| Formula | Symmetry | Functional | Conduction-band effective mass [mₑ] |
|---|---|---|---|
| K3Sc3HfSe8 | R-3m | r2SCAN+rVV10 | 0.78 |
| C15H10Br2O | P-1 | r2SCAN+rVV10 | 3.80 |
| BaTi2O5 | Pnma | r2SCAN | 2.20 |
| SrB2S3O13 | Pnma | r2SCAN | 0.58 |
| BaTi(AsO4)2 | C2/m | r2SCAN | 1.70 |
| CaZnMnF6 | P-31c | r2SCAN+U | 0.54 |
| Y2NpN4 | Pbam | r2SCAN | 1.30 |
| Ba6EuCl2F12 | P-6 | r2SCAN | 0.67 |
| MgGeB2O6 | C2/c | r2SCAN | 0.56 |
| Tl2Au2ThTe4 | C2/m | r2SCAN+rVV10 | 0.51 |
| Cs2LiTbCl6 | Fm-3m | r2SCAN+rVV10 | 1.50 |
| Rb3AlH6 | Fm-3m | r2SCAN | 0.40 |
| Cs2KLiTe2 | Ibam | r2SCAN+rVV10 | 0.28 |
| Ba3NCl3 | C2/m | r2SCAN+rVV10 | 0.48 |
| SrCa8Sb6 | R-3 | r2SCAN+rVV10 | 0.73 |
| Li2AgBiBr6 | C2 | r2SCAN+rVV10 | 1.10 |